According to r2SCAN+rVV10, the 180° domain wall on (010) in polar orthorhombic (Pca21) Hf0.750Zr0.250O2 (with the tetragonal pattern kept and the polar layers in register, one random arrangement of 216 sites) (remark: not checked against measurements) has a domain wall formation energy (DWE) of 401 mJ/m² and a mean barrier for the wall to move one step, held flat (with oxygen staying in its cation tetrahedron) of 61 mJ/m².
According to LDA on r2SCAN+rVV10 geometries, wurtzite Al₀.₈₃₃Mg₀.₀₈₃Si₀.₀₈₃N, 180° domain wall, (101̄0) wall plane (zigzag IDB*, single disorder realization, 216 sites) (remark: not checked against measurements) has a domain wall formation energy (DWE) of 271 mJ/m² and a mean areal energy barrier for flat-wall motion over one step of 507 mJ/m².
According to r2SCAN+rVV10, the (110) 180° domain wall in orthorhombic Pca21 HfO₂ (with the tetragonal pattern reversed and the polar layers in register) (remark: not checked against measurements) has a domain wall formation energy (DWE) of 171.3 mJ/m², an energy barrier for collective wall migration by one step (O remains in its cation tetrahedron) of 688.2 mJ/m², a critical field for rigid domain-wall motion at 0 K with oxygen remaining in its cation tetrahedron of 44 MV/cm, a ΔP across the domain wall with O confined to its cation tetrahedron of 108.0 μC/cm2 and an interfacial expansion normal to the DW of -7 pm.
At the DFT (PBEsol) level, wurtzite AlN, 180° domain wall, (314̄0) wall plane (kinked IDB*, kink spacing 3½ cells, migrating by kink motion, +2% biaxial strain perpendicular to the polar axis) (remark: not checked against measurements) shows a domain wall formation energy (DWE) of 251.8 mJ/m², an activation energy per unit area for moving the entire domain wall one step of 107.0 mJ/m² and a polarization change across the domain wall of 247.8 μC/cm2.
At the r2SCAN+rVV10 level, the 180° domain wall on (100) in tetragonal Pb0.667Sr0.333TiO3 (one random arrangement of 180 sites) (remark: not checked against measurements) shows a domain wall formation energy (DWE) of 65 mJ/m².
According to HSE06 on r2SCAN+rVV10 geometries, t-PbTiO₃, 180° domain wall, (110) wall plane (biaxially strained by -2% in the plane perpendicular to the polarization) (remark: not checked against measurements) has a domain wall formation energy (DWE) of 275.4 mJ/m².
According to PBEsol on r2SCAN+rVV10 geometries, wurtzite Al₀.₆₆₇Ga₀.₃₃₃N, 180° domain wall, (213̄0) wall plane (IDB*, kink density 1 per 2.5 cells, wall displacement via kink migration, single random-alloy realization, 216 sites) (remark: not checked against measurements) has a domain wall formation energy (DWE) of 325 mJ/m².
According to DFT (r2SCAN), the 180° domain wall on (010) in polar orthorhombic (Pca21) ZrO2 (with the tetragonal pattern kept and the polar layers in register, at +2% biaxial strain across the polar axis) (remark: not checked against measurements) has a domain wall formation energy (DWE) of 210.8 mJ/m² and a ΔP across the domain wall with O confined to its cation tetrahedron of 84.7 μC/cm2.
According to LDA on r2SCAN+rVV10 geometries, wurtzite Al₀.₅₈₃Sc₀.₄₁₇N, 180° domain wall, (101̄0) wall plane (zigzag IDB*, single disorder realization, 216 sites) (remark: not checked against measurements) has a domain wall formation energy (DWE) of 157 mJ/m² and a mean areal energy barrier for flat-wall motion over one step of 221 mJ/m².
At the HSE06 on r2SCAN+rVV10 geometries level, the 180° domain wall on (21-30) in wurtzite AgI (an IDB* with a kink every 2½ cells, whose step moves those kinks) (remark: not checked against measurements; a lower form on the path isn't counted) shows a domain wall formation energy (DWE) of 85.5 mJ/m².
According to LDA on r2SCAN+rVV10 geometries, t-KNbO₃, 180° domain wall, (110) wall plane (biaxially strained by -1% in the plane perpendicular to the polarization) (remark: not checked against measurements) has a domain wall formation energy (DWE) of 20 mJ/m².
At the LDA on r2SCAN+rVV10 geometries level, the (100) 180° domain wall in orthorhombic Pca21 Hf₀.₅Zr₀.₅O₂ (with the tetragonal pattern reversed and the polar layers in register, cations ordered in planes that alternate along c, at -1% biaxial strain across the polar axis) (remark: not checked against measurements; the cell's two walls differ) shows a domain wall formation energy (DWE) of 221.1 mJ/m² and a DW motion barrier, whole wall one step, O crossing the cation plane of 53.3 mJ/m².
At the DFT (PBEsol) level, wurtzite ZnS, 180° domain wall, (213̄0) wall plane (kinked IDB*, kink spacing 2½ cells, migrating by kink motion, +2% biaxial strain perpendicular to the polar axis) (remark: not checked against measurements) shows a domain wall formation energy (DWE) of 149.7 mJ/m², an activation energy per unit area for moving the entire domain wall one step of 79.4 mJ/m² and a polarization change across the domain wall of 122.8 μC/cm2.
At the HSE06 on r2SCAN+rVV10 geometries level, wurtzite Al₀.₇₄₁Sc₀.₁₃₀Y₀.₁₃₀N, 180° domain wall, (101̄0) wall plane (zigzag IDB*, single disorder realization, 216 sites) (remark: not checked against measurements) shows a domain wall formation energy (DWE) of 146 mJ/m² and a mean areal energy barrier for flat-wall motion over one step of 383 mJ/m².
According to r2SCAN+rVV10, wurtzite BN, 180° domain wall, (101̄0) wall plane (IDB* boundary on {10-10}, -4% equibiaxial strain ⊥ c) (remark: not checked against measurements) has a domain wall formation energy (DWE) of 982.2 mJ/m² and a polarization change across the domain wall of 456.2 μC/cm2.
According to r2SCAN+rVV10, wurtzite ZnO, 180° domain wall, (213̄0) wall plane (kinked IDB*, kink spacing 2½ cells, migrating by kink motion, +1% biaxial strain perpendicular to the polar axis) (remark: not checked against measurements) has a domain wall formation energy (DWE) of 193.3 mJ/m², an activation energy per unit area for moving the entire domain wall one step of 76.2 mJ/m² and a polarization change across the domain wall of 161.4 μC/cm2.
At the DFT (r2SCAN) level, wurtzite LiI, 180° domain wall, (213̄0) wall plane (kinked IDB*, kink spacing 2½ cells, migrating by kink motion, +3% biaxial strain perpendicular to the polar axis) (remark: not checked against measurements) shows a domain wall formation energy (DWE) of 18.6 mJ/m², an activation energy per unit area for moving the entire domain wall one step of 14.0 mJ/m² and a polarization change across the domain wall of 39.3 μC/cm2.
At the r2SCAN+rVV10 level, the 180° domain wall on (10-10) in wurtzite GaN (the zigzag inversion boundary IDB*, at +5% biaxial strain across the polar axis) (remark: not checked against measurements) shows a domain wall formation energy (DWE) of 251.7 mJ/m², an activation energy per unit area for moving the entire domain wall one step of 389.4 mJ/m², a threshold field for barrier-free displacement of the whole domain wall at 0 K of 21 MV/cm and a polarization change across the domain wall of 234.5 μC/cm2.
At the DFT (PBEsol) level, wurtzite SiC, 180° domain wall, (213̄0) wall plane (kinked IDB*, kink spacing 2½ cells, migrating by kink motion, -2% biaxial strain perpendicular to the polar axis) (remark: not checked against measurements) shows a domain wall formation energy (DWE) of 594.6 mJ/m², an activation energy per unit area for moving the entire domain wall one step of 397.9 mJ/m² and a polarization change across the domain wall of 400.1 μC/cm2.
According to HSE06 on r2SCAN+rVV10 geometries, wurtzite Al₀.₈₃₃Mg₀.₀₈₃Hf₀.₀₈₃N, 180° domain wall, (101̄0) wall plane (zigzag IDB*, single disorder realization, 216 sites) (remark: not checked against measurements) has a domain wall formation energy (DWE) of 203 mJ/m².
At the HSE06 on r2SCAN+rVV10 geometries level, wurtzite GaP, 180° domain wall, (112̄0) wall plane (armchair-type inversion domain boundary (IDB)) (remark: not checked against measurements) shows a domain wall formation energy (DWE) of 279.7 mJ/m² and an activation energy per unit area for moving the entire domain wall one step of 296.5 mJ/m².
According to LDA on r2SCAN+rVV10 geometries, wurtzite InN, 180° domain wall, (101̄0) wall plane (zigzag IDB*) (remark: not checked against measurements; one structure has almost no gap) has a domain wall formation energy (DWE) of 226.7 mJ/m² and an activation energy per unit area for moving the entire domain wall one step of 377.3 mJ/m².
According to HSE06 on r2SCAN+rVV10 geometries, wurtzite Al₀.₇₄₁Mg₀.₁₃₀Hf₀.₁₃₀N, 180° domain wall, (101̄0) wall plane (zigzag IDB*, single disorder realization, 216 sites) (remark: not checked against measurements) has a domain wall formation energy (DWE) of 165 mJ/m² and a mean areal energy barrier for flat-wall motion over one step of 340 mJ/m².
At the PBEsol on r2SCAN+rVV10 geometries level, wurtzite Al₀.₇₉₆Sc₀.₂₀₄N, 180° domain wall, (213̄0) wall plane (IDB*, kink density 1 per 2.5 cells, wall displacement via kink migration, single random-alloy realization, 216 sites) (remark: not checked against measurements) shows a domain wall formation energy (DWE) of 215 mJ/m².